Calculations on InAlP2 (P-4m2) with a substitutional Si concentration of 6.8×10²⁰/cm³ (6.25% of Al lattice sites) (periodically doped ordered alloy, neutral impurities, r2SCAN cell parameters from before doping, excluding SOC) with r2SCAN (remark: not checked against measurements; the sampled k-points may miss some valleys) yield a Fermi energy measured from the bottom of the conduction band of 0.215 eV.